First-principles data

PtAu₆Zn₁₀ (space group P-31m); r2SCAN; formation enthalpy -0.23 eV per atom
ordered Hf₀.₅Ti₀.₅I₃ (space group C2/m); r2SCAN+U+rVV10; formation energy relative to the convex hull 0.0 meV per atom; crystallographic density Dx 5.38 g/cm^3; heat of formation with spin-orbit effects included -1.017 eV per atom
MgAu₈Zn₂ (space group C2/m); r2SCAN; interband ε2 at 0.5 eV 123; interband ε2 at 0.75 eV 73; interband ε2 at 1 eV 44; interband ε2 at 1.25 eV 25; interband ε2 at 1.5 eV 16; interband ε2 at 2 eV 9.2
Li₂MgNpSe₄ (space group P2/m); HSE06; calculated energy band gap 1.92 eV
GaNb₃(PO₄)₆ (space group R3); r2SCAN; formation enthalpy -2.56 eV per atom
RbCoRhCl6 (space group C2); r2SCAN+U+rVV10; rubidium 4p occupation number per atom 6.0; barycentre of the filled part of the Rb 4p band referenced to the valence band edge Ev -9.54 eV; cobalt 3d occupation number per atom 7.2; barycentre of the filled part of the Co 3d band referenced to the valence band edge Ev -3.30 eV; rhodium 4d occupation number per atom 7.6; barycentre of the filled part of the Rh 4d band referenced to the valence band edge Ev -2.02 eV
Ba₂MnPuO₆ (space group Fm-3m); r2SCAN+U; plutonium 5f occupation number per atom 4.8; barycentre of the filled part of the Pu 5f band referenced to the valence band edge Ev -1.66 eV; oxygen 2p occupation number per atom 5.0; barycentre of the filled part of the O 2p band referenced to the valence band edge Ev -2.80 eV
ordered TiGe₀.₅Si₀.₅ (space group Amm2); r2SCAN; plasma frequency ωp 2.59 eV; root-mean-square Fermi velocity 3.65 ×10⁵ m/s; ρλ 28.5 ×10⁻¹⁶ Ω m²; plasma frequency along the direction where it is lowest 2.47 eV; max. plasma freq. 2.80 eV; ρ × λ (best axis) 25.3 ×10⁻¹⁶ Ω m²
Mg₂GaSbO₆ (space group R3); r2SCAN; hole effective mass in the ab plane 3.8 m₀; hole effective mass along the c axis 3.0 m₀
CsTaVS5 (space group P-1); r2SCAN+rVV10; total magnetic moment per atom 0.00 μB/atom
Y₂MgBi (space group P4/mmm); r2SCAN+rVV10; yttrium 4d occupation number per atom 2.3; centre of gravity of the occupied Y 4d states with respect to the Fermi energy -1.68 eV; bismuth 6s occupation number per atom 1.6; centre of gravity of the occupied Bi 6s states with respect to the Fermi energy -11.28 eV; bismuth 6p occupation number per atom 3.9; centre of gravity of the occupied Bi 6p states with respect to the Fermi energy -2.88 eV
HoCuSb₂ (space group P4/nmm); r2SCAN (remark: 4f levels left out); calculated energy band gap 0.00 eV
MgNi₄B₄ (space group P4₂/n); r2SCAN; main component Vzz of the EFG tensor at Mg 2.61 ×10²¹ V/m²; η of the EFG at Mg 0.00; unsigned quadrupole coupling constant (QCC) of Mg 12.5 MHz; highest NQR transition frequency for Mg 3.76 MHz; main component Vzz of the EFG tensor at Ni -1.57 ×10²¹ V/m²; η of the EFG at Ni 0.16
MgCuAl (space group Fmmm); r2SCAN; Re εr at 633 nm wavelength -15; imaginary part of the dielectric function at 633 nm 30
W₅Mn (space group Cmmm); r2SCAN; Curie temp. 510 K; mean-field critical temperature 642 K; Curie–Weiss θ 642 K; spin wave (SW) bandwidth WSW 292 meV
V₂Ga (space group Cmcm); r2SCAN; plasma frequency ωp 3.11 eV; root-mean-square Fermi velocity 2.79 ×10⁵ m/s; ρλ 15.2 ×10⁻¹⁶ Ω m²; plasma frequency along the direction where it is lowest 2.32 eV; max. plasma freq. 3.86 eV; ρ × λ (best axis) 10.1 ×10⁻¹⁶ Ω m²